Simulation summary

crystal; case; functional; remark; cobalt 2p3/2 core-electron binding energy shift (ΔCEBE) from the same level in the substrate [eV]
adsorbate-free Co(0001); "surface Co atom (bonded to 9 Co, and to N of the adsorbate; 0.1 Å above the adsorbate-free surface's top heavy atom) beside intact adsorbed aniline, adsorbate coverage of 1.19 per nm²"; RPBE ΔSCF on r2SCAN+rVV10 geometries; "its lab check passed, but had no case like this; about the mean of a spin-split line"; -0.15